Calculated properties

## (110)-oriented beta-Y2Si2O7 surface, 5.4 Å thick film
HSE06@PBE results
ionization energy: 7.4 eV